{"compound": "monoclinic ZrO2", "space_group": "P21/c, no. 14", "system": "carbon-fluorine pair (CO–FO), charge 0, spin 1/2, on the O site with 4 Zr at a mean 2.21 Å and the O site with 3 Zr at a mean 2.09 Å, about C1 symmetry, nucleus: Zr with 6 O at 2.08 to 2.26 Å and 1 C at 2.27 Å, 2.27 Å from the atom with the most spin", "method": "DD-PBE0 on HSE06 geometries", "remark": "this charge is never the stable one; the isotropic part lacks core polarization", "⁹¹Zr anisotropic hyperfine coupling constant b (A∥ = a + 2b) [MHz]": -7.72}
{"compound": "HfZrO4", "space_group": "Pc, no. 7", "system": "fluorine-scandium pair (FO–ScHf), polar orthorhombic phase, Hf and Zr in alternate (001) planes, charge -1, spin 1/2, on the O site with 2 Hf and 1 Zr at a mean 2.11 Å, about C1 symmetry, nucleus: Zr with 7 O at 2.06 to 2.26 Å, 3.52 Å from the atom with the most spin", "method": "r2SCAN on HSE06 geometries", "remark": "hardly checked against measurements for such a metal; the orbital term is left out, and may be large; the isotropic part lacks core polarization; in a test radical the isotropic part was over 25% off the all-electron value", "⁹¹Zr anisotropic hyperfine coupling constant b (A∥ = a + 2b) [MHz]": 1.22}